Simulation summary

DFT-r2SCAN predicts that an O atom (bonded to 1 In and 2 Ga; 3.74 Å from the defect) at interstitial H (charge -1; as H on metal; nearest metals Zn at 1.7 Å, In at 2.1 Å, Zn at 2.9 Å, In at 2.9 Å and Ga at 3.3 Å) in underdense amorphous InGaZnO₄ of density 4.75 g/cm³ (remark: not checked against measurements; a learned potential made the glass; usually not the lowest form at this charge; without the cell's charged background, about 0.2 eV higher per unit of positive charge; with the core hole its sign may differ) has an O 1s XPS binding energy shift (initial-state approximation) referenced to the mean of all O sites in the defect-free film of 0.43 eV and a ΔE_B(O 1s, initial state) with respect to the same site in the defect-free cell of -0.22 eV.